Computed values

| crystal | system | method | remark | result |
|---|---|---|---|---|
| reaction AlH3(N(CH3)3)* → AlH3* + N(CH3)3* on Ru(0001) precovered with 2.5 acac per nm² | 1.59 nm² cell, acac: acetylacetonate | r2SCAN+rVV10//rev-vdW-DF2 | the same calculation in rev-vdW-DF2 missed its lab check on clean surfaces' barriers; the barrier may be too high, as the path starts above the reactants' lowest state; only an estimate, as no saddle converged | activation barrier relative to the adsorbed reactant 2.38 eV; transition-state energy relative to the gas-phase reactant -1.30 eV |
| the reaction CH* → C* + H* on Ir(111) precovered with 9.7 O per nm² | 1.03 nm² cell | RPBE//rev-vdW-DF2 | the layer rearranges into a higher form than its reference, and a lower one may exist; the barrier may be too high, as the path starts above the reactants' lowest state; the search may have missed a lower arrangement of the layer | activation barrier relative to the adsorbed reactant 1.75 eV; E$_a$,rev (from separately adsorbed products) 0.09 eV |
| CH$_2$CHCH$_2$* → CH$_2$CCH$_2$* + H* on the Si-terminated NiSi$_2$(111) surface with 5.2 CH$_3$/nm² preadsorbed | slab area 1.15 × 10⁻¹⁴ cm² per cell | optB88-vdW//rev-vdW-DF2 | the same calculation in rev-vdW-DF2 missed its lab check on clean surfaces' barriers | activation barrier relative to the adsorbed reactant 1.49 eV; E$_a$,rev (from separately adsorbed products) 1.08 eV; transition-state destabilisation relative to the clean surface, both energies referenced to the gas (positive = less stable) 0.48 eV |
| surface step MeCp* → cyclo[C(CH$_2$)CHCHCHCH]* + H* on Rh(100) | - | RPBE//rev-vdW-DF2 | - | activation barrier relative to the adsorbed reactant 0.46 eV |
| AlH(CH$_3$)$_2$(ads) → AlH(CH$_3$)(ads) + CH$_3$(ads) on RuAl(100) (Al termination, Al precoverage 14.9 nm⁻²) | slab area 1.07 × 10⁻¹⁴ cm² per cell | RPBE//rev-vdW-DF2 | the barrier may be too high, as the path starts above the reactants' lowest state; the layer is metastable; further bonds break past the saddle | activation barrier relative to the adsorbed reactant 0.70 eV; E$_a$,rev (from separately adsorbed products) 0.64 eV; transition-state energy relative to the gas-phase reactant -0.25 eV; transition-state destabilisation relative to the clean surface, both energies referenced to the gas (positive = less stable) 0.35 eV |
| the reaction SiCl4* → SiCl3* + Cl* on Si-terminated tetragonal WSi2(112) precovered with 4.0 N(CH3)2 per nm² | 1.24 nm² cell | r2SCAN+rVV10//rev-vdW-DF2 | the same calculation in rev-vdW-DF2 missed its lab check on clean surfaces' barriers; the barrier may be too low, as DFT didn't follow the whole path | activation barrier relative to the adsorbed reactant 1.04 eV; transition-state energy relative to the gas-phase reactant 0.63 eV |
| reaction CpH* → (Cp)* + H* on Si-terminated HfSi(210) (axes b < c < a) | - | rev-vdW-DF2 | this method missed its lab check; the saddle is mainly another motion than the bond's breaking | activation barrier relative to the adsorbed reactant 0.39 eV; transition-state energy relative to the gas-phase reactant -0.77 eV |
| dissociation of adsorbed Hf(NH$_3$)Cl$_3$ into adsorbed Hf(NH$_2$)Cl$_3$ and H on the Hf/N-terminated HfN(100) surface | - | r2SCAN+rVV10//rev-vdW-DF2 | the same calculation in rev-vdW-DF2 missed its lab check; the barrier may be too low, as DFT didn't follow the whole path | activation barrier relative to the adsorbed reactant 0.23 eV |
| the reaction CH2OH* → CHOH* + H* on Si/Ti-terminated C54-TiSi2(131) (axes a < b < c) | - | RPBE//rev-vdW-DF2 | - | activation barrier relative to the adsorbed reactant 1.06 eV |
| SiH$_4$* → SiH$_3$* + H* on the Si-terminated NbSi$_2$(10$\bar{1}$2) surface with 3.9 N(CH$_3$)$_2$/nm² preadsorbed | slab area 1.53 × 10⁻¹⁴ cm² per cell | rev-vdW-DF2 | this method missed its lab check on clean surfaces' barriers; the layer rearranges into a higher form than its reference, and a lower one may exist; it may split as it lands | activation barrier relative to the adsorbed reactant 0.00 eV |
| reaction Ni(iPr-dad)2* → Ni(iPr-dad)* + iPr-dad* on Al/Ni-terminated NiAl(110) precovered with 4.9 C2H5 per nm² | 1.64 nm² cell, iPr-dad: 1,4-diisopropyl-1,4-diazabutadiene | RPBE//rev-vdW-DF2 | a lower path may have been missed; the reactant is unbound in this method, so this means little | activation barrier relative to the adsorbed reactant 2.44 eV |
| the reaction Si2Cl6* → SiCl2SiCl3* + Cl* on Si-terminated CoSi2(111) precovered with 1.8 PF3 per nm² | 1.12 nm² cell | r2SCAN+rVV10//rev-vdW-DF2 | the same calculation in rev-vdW-DF2 missed its lab check on clean surfaces' barriers | activation barrier relative to the adsorbed reactant 1.19 eV; transition-state energy relative to the gas-phase reactant 0.56 eV; transition-state destabilisation relative to the clean surface, both energies referenced to the gas (positive = less stable) 0.24 eV |
| the reaction NiCl2* → NiCl* + Cl* on Ni/Si-terminated NiSi(111) precovered with 2.6 Si per nm² | 1.16 nm² cell | rev-vdW-DF2 | this method missed its lab check on clean surfaces' barriers; it may split as it lands | activation barrier relative to the adsorbed reactant 0.23 eV |
| adsorbed HCHO → adsorbed CH$_2$ + adsorbed O on η2-CuAl(001) with Al/Cu termination, lattice axes labelled so that b < c < a | - | optB88-vdW//rev-vdW-DF2 | the same calculation in rev-vdW-DF2 missed its lab check | activation barrier relative to the adsorbed reactant 0.86 eV; transition-state energy relative to the gas-phase reactant -1.46 eV |
| reaction Mo((CH3)3CN)2(N(CH3)2)2* → Mo(CH3C(CH2)(CH3)N)((CH3)3CN)(N(CH3)2)2* + H* on Mo(321) precovered with 3.0 N(CH3)2 per nm² | slab area 1.67 × 10⁻¹⁴ cm² per cell | RPBE//rev-vdW-DF2 | the program warned about an electronic state; an adsorbed state may be short-lived; the reactant is unbound in this method, so this means little | activation barrier relative to the adsorbed reactant 5.98 eV |
| reaction Cu(dmap)* → Cu(CH3N(CH2)CH2CH(CH3)O)* + H* on Al/Cu-terminated θ-CuAl2(101) | dmap: 1-dimethylamino-2-propoxide | rev-vdW-DF2 | this method missed its lab check | activation barrier relative to the adsorbed reactant 1.87 eV |
| reaction SiH3N(CH3)2* → N(CH3)2* + SiH3* on Ru/Si-terminated CsCl-type RuSi(110) precovered with 12.3 O per nm² | slab area 0.97 × 10⁻¹⁴ cm² per cell | r2SCAN+rVV10//rev-vdW-DF2 | the same calculation in rev-vdW-DF2 missed its lab check on clean surfaces' barriers; the surface itself rearranges; the layer rearranges into a lower form than its reference; an adsorbed state may be short-lived; it may split as it lands; counts from the reactant's rearranged layer; the top may be too high, as its layer is in a higher form than the reactant's; the search may have missed a lower arrangement of the layer; may include a further rebuilding of the surface | activation barrier relative to the adsorbed reactant 2.24 eV |
| CH$_3$CH$_2$CH$_2$* ⟶ CH$_3$CH$_2$CH* + H* on the Si-terminated ZrSi$_2$(021) surface (c < a < b) | - | r2SCAN+rVV10//rev-vdW-DF2 | the same calculation in rev-vdW-DF2 missed its lab check | activation barrier relative to the adsorbed reactant 1.12 eV |
| reaction Al(EtCp)(CH3)2* → Al(CH3)2* + (EtCp)* on Al-terminated Ni2Al3(10-11) | - | rev-vdW-DF2 | this method missed its lab check; an adsorbate's ring lies on the surface, and has nearly left its metal | activation barrier relative to the adsorbed reactant 0.13 eV |
| reaction SiH2I2* → SiHI2* + H* on Si-terminated PtSi(011) (axes b < a < c) precovered with 3.8 CH2CHCH2 per nm² | slab area 1.58 × 10⁻¹⁴ cm² per cell | rev-vdW-DF2 | this method missed its lab check on clean surfaces' barriers; the barrier may be too high, as the path starts above the reactants' lowest state; the layer rearranges into a higher form than its reference, and a lower one may exist | activation barrier relative to the adsorbed reactant 1.03 eV; E$_a$,rev (from separately adsorbed products) 1.60 eV; transition-state energy relative to the gas-phase reactant 0.51 eV |
| reaction Rh(CH2CHCH)* → Rh* + CH2CHCH* on Al/Rh-terminated RhAl(110) precovered with 11.9 Al per nm² | slab area 1.01 × 10⁻¹⁴ cm² per cell | rev-vdW-DF2 | this method missed its lab check on clean surfaces' barriers; the saddle has no imaginary mode on a rigid slab; the surface itself rearranges | activation barrier relative to the adsorbed reactant 0.48 eV; E$_a$,rev (from separately adsorbed products) 0.93 eV |
| cleavage of Si$_2$Cl$_6$* to 2 SiCl$_3$* on Co/Si-terminated CoSi(100) at 2.6 CH$_2$CHCH$_2$ nm⁻² precoverage | slab area 1.17 × 10⁻¹⁴ cm² per cell | r2SCAN+rVV10//rev-vdW-DF2 | the same calculation in rev-vdW-DF2 missed its lab check on clean surfaces' barriers; it may split as it lands; the slab's lower magnetic state isn't used | activation barrier relative to the adsorbed reactant 1.67 eV |
| reaction Sc(CH3NCH2)* → Sc* + CH3NCH2* on Sc/Si-terminated ScSi(010) (axes c < a < b) | - | rev-vdW-DF2 | this method missed its lab check | activation barrier relative to the adsorbed reactant 1.85 eV |
| the reaction SiH3CH3* → CH3* + SiH3* on Si-terminated tetragonal MoSi2(112) precovered with 16.9 Si per nm² | 1.24 nm² cell | optB88-vdW//rev-vdW-DF2 | the same calculation in rev-vdW-DF2 missed its lab check on clean surfaces' barriers; the surface itself rearranges; the layer rearranges into a lower form than its reference; the layer has a lower arrangement that the search missed; counts from the reactant's rearranged layer; the top may be too high, as its layer is in a higher form than the reactant's | activation barrier relative to the adsorbed reactant 1.57 eV |
| the reaction Ti(N(CH3)2)3Cp(NH)* → Ti(N(CH3)2)3(Cp)* + NH* on N/Ti-terminated TiN(100) | - | r2SCAN+rVV10//rev-vdW-DF2 | the same calculation in rev-vdW-DF2 missed its lab check; a much lower path may exist | activation barrier relative to the adsorbed reactant 2.19 eV |